Task: estimate the HSE result for a neutral Sr-site vacancy (VSr) in Sr2Rh4NiSb3 in P-4m2, tetragonal (30-atom cell, from the pure elements) (remark: doubtful: it includes the strain energy of another functional's geometry).
Answer: ΔEf 2.95 eV

Task: estimate the GGA-PBEsol result for a neutral Ta-site vacancy (VTa) (14-fold site) in Ta4Cr3 in P6/mmm, hexagonal (28-atom cell, Cr-rich).
Answer: ΔEf 3.16 eV

Task: estimate the HSE result for a neutral Sn-site vacancy (VSn) (site 1 of 3) in Sn3Ge3Se5Te in P3m1, trigonal (36-atom cell, from the pure elements) (remark: doubtful: it includes the strain energy of another functional's geometry).
Answer: ΔEf 0.20 eV

Task: estimate the GGA-PBEsol result for neutral antisite Te on the Se sublattice (TeSe) (site 3 of 3) in ordered Mg0.4Cd0.6Se0.6Te0.4 in Cm, monoclinic (30-atom cell, from the pure elements).
Answer: ΔEf 0.49 eV

Q: What does GGA-PBEsol give for a neutral Pd-site vacancy (v_Pd) (site 2 of 5) in ScVPd14 in P4/mmm, tetragonal (32-atom cell, from the pure elements)?
A: The ΔEf is 1.18 eV.

Q: What does SCAN+rVV10 give for a neutral Se-site vacancy (VSe) in CsHSe in R3m, rhombohedral (36-atom cell, from the pure elements) (remark: doubtful: it includes the strain energy of another functional's geometry)?
A: The ΔEf is 2.35 eV.

Task: estimate the LDA result for a neutral Al-site vacancy (VAl) (site 1 of 7) in Al7P3As4 in R3m, rhombohedral (56-atom cell, from the pure elements) (remark: doubtful: it includes the strain energy of another functional's geometry).
Answer: ΔEf 4.33 eV

Q: What does LDA give for neutral H in an interstitial position (H_i) in Cr3As in Pm-3n, cubic (32-atom cell, from the pure elements) (remark: doubtful: it includes the strain energy of another functional's geometry)?
A: The ΔEf is 0.40 eV.

Task: estimate the GGA-PBEsol result for a neutral Sc-site vacancy (VSc) in ScRhZn4 in F-43m, cubic (24-atom cell, from the pure elements).
Answer: ΔEf 4.20 eV

Q: What does MACE-MPA-0 (machine-learned potential) give for neutral antisite Sc on the Ti sublattice (ScTi) (site 1 of 2) in ScTi3 in Pmmn, orthorhombic (32-atom cell, Ti-rich)?
A: The ΔEf is 0.05 eV.

Task: estimate the optPBE-vdW result for a neutral Zn-site vacancy (VZn) (6-fold site) in Zn13Al2 in R-3m, rhombohedral (30-atom cell, Al-rich) (remark: doubtful: it includes the strain energy of another functional's geometry).
Answer: ΔEf 0.57 eV

Q: What does r²SCAN give for a neutral N-site vacancy (VN) (site 3 of 4) in ordered Ga1.5Al1.5N2P in P3m1, trigonal (36-atom cell, from the pure elements)?
A: The ΔEf is 4.24 eV.

Task: estimate the MACE-MPA-0 (machine-learned potential) result for a neutral Ir-site vacancy (VIr) in RuIrCu2Al8 in P422, tetragonal (48-atom cell, from the pure elements) (remark: doubtful).
Answer: ΔEf 2.36 eV

Task: estimate the r²SCAN+D3(BJ)-ATM result for a neutral As vacancy (site 6 of 7) in Ga4B3As7 in Cm (42-atom cell, from the pure elements) (remark: doubtful: it includes the strain energy of another functional's geometry).
Answer: ΔEf 2.55 eV

Task: estimate the r²SCAN result for a neutral native O interstitial (O_i) in B-Ta2O5 (28-atom cell, Ta-rich).
Answer: ΔEf 6.20 eV

Task: estimate the MACE-MPA-0 (machine-learned potential) result for a neutral Y-site vacancy (VY) (site 1 of 2) in Y6SbTe3S2 in C2/m, monoclinic (36-atom cell, from the pure elements).
Answer: ΔEf 1.26 eV

Q: What does GGA-PBEsol give for neutral antisite Pt on the Nb sublattice (PtNb) in Nb3Mo3PtAl in R3, rhombohedral (32-atom cell, from the pure elements)?
A: The ΔEf is -0.48 eV.

Task: estimate the r²SCAN-L result for neutral antisite Cu on the In sublattice (CuIn) in CaCuIn in P31m, trigonal (27-atom cell, from the pure elements) (remark: doubtful: it includes the strain energy of another functional's geometry).
Answer: ΔEf 0.92 eV

Q: What does HSE give for a neutral S-site vacancy (VS) (site 3 of 3) in BeLa3CrS7 in P63, hexagonal (24-atom cell, from the pure elements) (remark: not the ground state)?
A: The ΔEf is 2.29 eV.

Task: estimate the GGA-PBEsol result for a neutral Ir-site vacancy (VIr) in Fe3Ir in R-3m, rhombohedral (32-atom cell, Fe-rich).
Answer: ΔEf 1.96 eV

Task: estimate the SevenNet-l3i5 (machine-learned potential) result for neutral antisite Ti on the Ru sublattice (TiRu) in TiRuAl2 in F-43m, cubic (32-atom cell, from the pure elements).
Answer: ΔEf 0.73 eV

Q: What does optPBE-vdW give for a neutral As-site vacancy (VAs) in SrPd2SiAs in I4mm, tetragonal (25-atom cell, from the pure elements) (remark: doubtful: it includes the strain energy of another functional's geometry)?
A: The ΔEf is 2.00 eV.

Q: What does r²SCAN give for a neutral Zn-site vacancy (VZn) (next to 7 Ga and 3 Zn) in LaZn5Ga7 in C2, monoclinic (26-atom cell, from the pure elements) (remark: doubtful)?
A: The ΔEf is -0.24 eV.

Q: What does r²SCAN-L give for neutral antisite Ti on the Ru sublattice (TiRu) (next to 2 Al and 6 Ti) in Ti2Ru3RhAl2 in Pmm2, orthorhombic (32-atom cell, from the pure elements) (remark: doubtful: it includes the strain energy of another functional's geometry)?
A: The ΔEf is 1.78 eV.

Q: What does optPBE-vdW give for neutral B in an interstitial position (B_i) in Ag4GaSn in C2/m, monoclinic (24-atom cell, from the pure elements) (remark: doubtful: it includes the strain energy of another functional's geometry)?
A: The ΔEf is 2.12 eV.

Task: estimate the BLYP result for a neutral S-site vacancy (VS) (next to 1 Ag and 3 Ti) in Ti3Ag3S8 in R-3m, rhombohedral (28-atom cell, from the pure elements) (remark: doubtful: it includes the strain energy of another functional's geometry).
Answer: ΔEf 2.83 eV

Task: estimate the r²SCAN result for neutral antisite Ga on the Ag sublattice (GaAg) in SrAg2GaSn in I4mm, tetragonal (25-atom cell, from the pure elements).
Answer: ΔEf -0.36 eV

Q: What does HSE give for a neutral La-site vacancy (VLa) (site 1 of 3) in La5Y3S8 in R-3m, rhombohedral (32-atom cell, from the pure elements) (remark: doubtful: it includes the strain energy of another functional's geometry)?
A: The ΔEf is 2.25 eV.

Q: What does WC give for neutral antisite Ge on the Ca sublattice (GeCa) in BaCaGeS4 in P21/m, monoclinic (56-atom cell, from the pure elements) (remark: doubtful: it includes the strain energy of another functional's geometry)?
A: The ΔEf is 4.35 eV.

Task: estimate the LDA result for a neutral native Sr interstitial (Sr_i) in Ba3SrPt3 in R-3, rhombohedral (28-atom cell, from the pure elements) (remark: doubtful: it includes the strain energy of another functional's geometry).
Answer: ΔEf -2.00 eV

Task: estimate the HSE result for a neutral Na-site vacancy (VNa) in Na2TlPS4 in I-42m, tetragonal (32-atom cell, from the pure elements) (remark: doubtful: it includes the strain energy of another functional's geometry).
Answer: ΔEf 3.51 eV

Q: What does SCAN+rVV10 give for a neutral Se-site vacancy (VSe) (site 2 of 2) in ordered GeS0.4Se0.4Te0.2 in Cm, monoclinic (30-atom cell, from the pure elements) (remark: doubtful: it includes the strain energy of another functional's geometry)?
A: The ΔEf is 2.23 eV.